Calculated properties

crystal & space group & method & remark & energy of mixing from Cd4Se2STe and Zn4Se2STe in the Pmm2 structure [meV/atom] \\
\hline
ordered Zn0.5Cd0.5Se0.5S0.25Te0.25 & Pmm2 & HSE06+D3(BJ) & doubtful: it includes the strain energy of another functional's geometry & 15.87 \\